Simulation summary

Compound; Space group; Theory; Result
CaHg4F12; I4/mmm; r²SCAN; density of states at the Fermi energy 0.31 per eV per atom
RbLi2TaSe4; Ama2; r²SCAN+rVV10; "mean Rb Bader volume 31.7 Å^3; mean Li Bader volume 3.8 Å^3; mean Ta Bader volume 16.2 Å^3; mean Se Bader volume 44.7 Å^3"
C6H8Br2O2S; P-1; r²SCAN+rVV10; "electron occupation of the 2p subshell per carbon atom 2.9; VBM-referenced center of mass of the occupied C 2p partial DOS -4.84 eV; electron occupation of the 1s subshell per hydrogen atom 0.7; VBM-referenced center of mass of the occupied H 1s partial DOS -5.65 eV; electron occupation of the 2p subshell per oxygen atom 4.8; VBM-referenced center of mass of the occupied O 2p partial DOS -3.04 eV"
Sr2Mo3As3; P-6m2; r²SCAN; "ε_2^inter(3 eV) 15; ε_2^inter(5 eV) 12"
MgNi3; R-3m; r²SCAN; "log-log slope of magnetic moment versus volume 2.11; incompressibility K 145 GPa"
Ra4LaIr3O12; C2/m; r²SCAN; magnetic moment 0.00 Bohr magnetons per atom
CuP4Se3Cl; P21/c; HSE; "calculated lowest direct bandgap 2.52 eV; calculated E_g^SOC 2.48 eV"
SrTi2As2O; P4/mmm; r²SCAN; "mean Sr Bader volume 20.0 Å^3; mean Ti Bader volume 9.9 Å^3; mean As Bader volume 31.5 Å^3; mean O Bader volume 12.2 Å^3"